Simulation summary

- Ga2TiZr2(100) (space group No. 127), 7.0 Å film: DFT-PBEsol mean density of states in a window of roughly ±0.2 eV centred on EF 1.031 states/eV per atom, spin polarization ratio near the Fermi energy 5.47 %, largest local magnetic moment (spin contribution) 0.855 Bohr magnetons
- Al8RhCuNi4 (space group No. 65): BEEF-vdW mean density of states in a window of roughly ±0.4 eV centred on EF 0.696 states/eV per atom